| Compound | Case | Functional | Remark | log₁₀ of the net reaction rate per surface site (s⁻¹) at 150 °C, side reactions ignored | log₁₀ of the net reaction rate per surface site (s⁻¹) at 250 °C, side reactions ignored | log₁₀ of the net reaction rate per surface site (s⁻¹) at 350 °C, side reactions ignored |
|---|---|---|---|---|---|---|
| SiOCH model surface of methylated a-SiO2 (2.8 Si-CH3/nm², 1.4 OH/nm²) | reaction [C8H18O3P]* + Ru(tmm)(CO)3 → [C8H18O3P]Ru(tmm)(CO)2* + CO (Ru(tmm)(CO)3 = tricarbonyl(trimethylenemethane)ruthenium) at a full inhibitor layer of octylphosphonic acid (bound by OctPO3H2 + OH* → PC8H18O3* + H2O; 0.7 per nm²), 1.45 nm² cell, gas at 10 Pa | transition-state theory on rev-vdW-DF2//r²SCAN+rVV10 | not checked against measurements; an unconfirmed saddle; one patch of a glass that a learned potential made; the separated products may be too high; the slab may have a lower form; with estimated vibrations | -17.7 | -14.4 | -12.2 |